Simulation summary

Compound	Symmetry	System	Theory	Remark	Result
BN	F-43m	Si on B's site next to Si on B's site, charge +1, spin 1/2, about C2v symmetry	PBEsol on HSE06 geometries	-	total boron spin population 0.29 electrons; total nitrogen spin population 0.33 electrons; total silicon spin population 0.37 electrons
4H-carborundum	-	B-for-C substitution neighboring a S-for-C substitution, 4H polytype, 0 charge state, spin-1/2, C_h and C_k sites, roughly C1 symmetry	DFT-HSE06	probably depends on the cell's size	total boron spin population 0.00 electrons; total carbon spin population 0.27 electrons; total sulfur spin population 0.03 electrons; total silicon spin population 0.71 electrons